| compound | symmetry | system | theory | remark | result |
|---|---|---|---|---|---|
| tetragonal YBi2O4Cl | P4/mmm, No. 123 | - | r2SCAN | - | hole effective mass (harmonic mean over directions) 0.963 mₑ; G_VRH 41.04 GPa; E_VRH 104.7 GPa; elastic stiffness coefficient c11 180.0 GPa; elastic stiffness coefficient c12 96.26 GPa |
| MgSiAs2O8 | Amm2 | - | r2SCAN | doubtful | hole effective mass (harmonic mean over directions) 2.949 mₑ |
| tetragonal MgLa2O4 (magnesium lanthanum oxide) | I4/mmm, No. 139 | uniaxially strained by +1.6% along [110] | PBE+rVV10L | doubtful | hole effective mass (harmonic mean over directions) 1.764 mₑ |
| tetragonal Zn5Se2Te3 | I-4m2, No. 119 | - | RPBE | - | hole effective mass (harmonic mean over directions) 0.205 mₑ |
| hexagonal gallium sesquiselenide | P6_122, No. 178 | external pressure of 6 GPa | PBEsol | - | hole effective mass (harmonic mean over directions) 0.507 mₑ |
| orthorhombic hafnium titanate | Pmmn, No. 59 | external pressure of 8 GPa | PBEsol | doubtful | hole effective mass (harmonic mean over directions) 1.048 mₑ |
| tetragonal MgPbZrHfO6 | I-4, No. 82 | - | r2SCAN | - | hole effective mass (harmonic mean over directions) 0.901 mₑ |
| monoclinic Zn2InAl3O8 (zinc indium aluminum oxide) | Cm, No. 8 | biaxially strained by -4.5% in the (010) plane | PBE | doubtful | hole effective mass (harmonic mean over directions) 1.932 mₑ |
| tetragonal zirconium(IV) oxide | P4_2/nmc, No. 137 | - | PBEsol | doubtful | hole effective mass (harmonic mean over directions) 1.579 mₑ |
| WMoO6 (tungsten molybdenum oxide) | - | two-dimensional structure | WC | - | hole effective mass (harmonic mean over directions) 1.226 mₑ |
| tetragonal CdHg3I8 (cadmium mercury iodide) | P-42m, No. 111 | - | PBEsol+D3(BJ) | - | hole effective mass (harmonic mean over directions) 0.531 mₑ |
| cubic Sr2AlSbO6 | Fm-3m, No. 225 | - | GLLB-SC | - | hole effective mass (harmonic mean over directions) 1.182 mₑ |